DFT results

formula	symmetry	case	method	remark	result
intermetallic ScCo$_5$	P6/mmm, no. 191	-	MACE-MPA-0 (machine-learned potential)	without LO-TO splitting	top zone-centre optical mode 302 cm⁻¹
copper gallium sulfide CuGaS$_2$	I$\bar{4}$2d, no. 122	fixed CuGaSe$_2$ cell	DFT (PBEsol)	-	mean nearest-neighbour distance 2.415 angstrom; mean S-site bond distance (CN = 4) 2.416 angstrom
Te$_2$As$_2$Se	R$\bar{3}$m, no. 166	-	r2SCAN+D3(BJ)	doubtful	directional harmonic mean hole mass ⟨1/m$_h$*⟩⁻¹ 0.248 m0
gold lead antimonide Au$_2$PbSb	P4/mmm, no. 123	-	SevenNet-l3i5 (machine-learned potential)	-	V/N 25 Å³/atom
InGa$_6$N$_2$As$_5$	Cm, no. 8	-	DFT (PBEsol)	-	V/N 19 Å³/atom
MgSiB4	Cmmm	-	TM	-	DOS near E$_F$ (about ±0.4 eV) 0.150 states/eV per atom
SnMg$_8$Si$_3$O$_{16}$	Pm, no. 6	-	DD-r2SCANH	-	calculated lowest direct bandgap 7.237 eV; median optical transition energy 15.81 eV
copper aluminum telluride CuAlTe$_2$	Pmn2$_1$, no. 31	-	SevenNet-0 (machine-learned potential)	-	bulk modulus B 48 GPa